Computed values

| formula | space group | system | method | mean separation of the defect's aluminum atom from 5 neighbouring oxygen atoms [Å] | total magnetic moment (spin contribution) [Bohr magnetons] |
|---|---|---|---|---|---|
| cubic scandium oxide | Ia-3, #206 | Al_Sc defect, C1 defect of charge -1, with weakly broken S₆ symmetry | r²SCAN | 1.959 | 1 |